At the ωB97M-V/SMD//B3LYP-D4 level, the cleavage of the Si–O bond by HF in water for the SiH2(GeH3)-OH cluster model of SiGe (associative attack at 1 molar etchant, with 3 more water molecules included explicitly) (remark: this method missed its lab check; the change with temperature is unreliable) shows a Gibbs energy barrier at 80 °C (largest rise from the reactants or any minimum reached first) of 68.0 kJ/mol and a log10 of the Eyring rate per bond in s⁻¹ (80 °C, 1 mol/L of etchant) of 2.8.